DFT results

Calculations on an O atom (bonded to 1 In, 1 Ga and 1 Zn at 1.83 to 2.12 Å) in amorphous InGaZnO4 (a-InGaZnO4) (defect-free, melt-quenched sample 1) with HSE06 on r2SCAN geometries (remark: such values missed their lab check; a learned potential made the glass) yield an electric quadrupole coupling constant C_Q of the O-17 nucleus of 5.25 MHz.